compound, symmetry, case, functional, result
trigonal RuCo2NiAl2, "P3m1, #156", at 2.5 GPa, HSE06 hybrid DFT, mean atomic volume 12.1 Å3/atom
trigonal MgZnMo2N4, "P-3m1, #164", -1.2% uniaxial strain along [0001], PBEsol+DMFT, largest lasting magnetic moment of any d shell in the paramagnetic regime 0.034 μB; largest instantaneous d-electron local moment 1.655 μB
NiPd3Te6, Cm, on the lattice of Pd3PtTe6, DFT (PBEsol), "mean nearest-neighbour distance 2.644 angstrom; ⟨dNN⟩ (Ni site, 6-fold coordination) 2.563 angstrom"
ZrPt2Si3, I4/mmm, -, DFT (PBEsol), formation enthalpy -0.81 eV/atom